First-principles data

With r2SCAN meta-GGA, we obtain for an O atom (bonded to 1 In, 1 Ga and 2 Zn; 2.86 Å from the defect) at an O vacancy (charge 0; the missing O was bonded to 1 In and 2 Ga; nearest metals Ga at 1.9 Å, In at 2.2 Å, Ga at 3.0 Å, In at 3.0 Å and Zn at 3.5 Å) in amorphous InGaZnO4 (remark: not checked against measurements; a learned potential made the glass; includes a lasting rearrangement of the glass; with the core hole its sign may differ) a ΔEB(O 1s, initial state) with respect to the pristine-film O average of 0.56 eV and an initial-state O 1s core-level binding energy shift relative to the same atom in the defect-free structure of 0.08 eV.